We ran PBEsol ΔSCF on r2SCAN+rVV10 geometries on a surface C atom (bonded to 3 H, and to C of the adsorbate; 0.7 Å above the adsorbate-free surface's top heavy atom) beside reacted acetylacetone (enol) (turned into C6H11O2 (with CH3 from the slab, on Si)) on a-SiO2 (4.1 Si-CH3/nm²) (coverage 0.69 per nm²) (remark: its lab check passed, but had no case like this; one small patch, and a learned potential made the glass; other products may be lower) and found that its C 1s core ionization energy (relative to the vacuum level of the surface with no adsorbate, calibrated using one experimental peak) is 289.61 eV.